With HSE06, we obtain for Sr on Hf's site next to a vacancy of O in HfZrO4 (Pc) (polar orthorhombic phase, Hf and Zr in alternate (001) planes, charge -1, spin 1/2, on the O site with 2 Hf and 1 Zr at a mean 2.11 Å, about C1 symmetry, nucleus: Hf with 6 O at 2.03 to 2.22 Å, 3.59 Å from the atom with the most spin) (remark: the isotropic part lacks core polarization) a hafnium-177 hyperfine interaction tensor eigenvalue closest to zero of 58.5 MHz, an intermediate-magnitude principal value of the ¹⁷⁷Hf hyperfine tensor of 61.4 MHz and a largest-magnitude principal value of the ¹⁷⁷Hf hyperfine tensor of 87.2 MHz.
With HSE06, we obtain for interstitial Ir (Ir_i) in m-HfO2 (charge 0, spin 1/2, about C1 symmetry, nucleus: Hf with 7 O at 2.09 to 2.27 Å and 1 Ir at 2.55 Å, 2.55 Å from the atom with the most spin) (remark: hardly checked against measurements for such a metal; this charge is never the stable one; the isotropic part lacks core polarization) a hafnium-177 hyperfine interaction tensor eigenvalue closest to zero of 20.3 MHz, an intermediate-magnitude principal value of the ¹⁷⁷Hf hyperfine tensor of 21.9 MHz and a largest-magnitude principal value of the ¹⁷⁷Hf hyperfine tensor of 36.0 MHz.
With HSE06, we obtain for the Cu-Hf pair (Cu_i–Hf_Si) in α-quartz SiO2 (P3221) (charge 0, spin 1/2, about C1 symmetry, nucleus: Hf with 4 O at 1.93 to 1.98 Å and 1 Cu at 2.61 Å, part of the defect, 2.61 Å from the atom with the most spin) (remark: hardly checked against measurements for such a metal; this charge is never the stable one; the isotropic part lacks core polarization) a hafnium-177 hyperfine interaction tensor eigenvalue closest to zero of 246 MHz, an intermediate-magnitude principal value of the ¹⁷⁷Hf hyperfine tensor of 251 MHz and a largest-magnitude principal value of the ¹⁷⁷Hf hyperfine tensor of 280 MHz.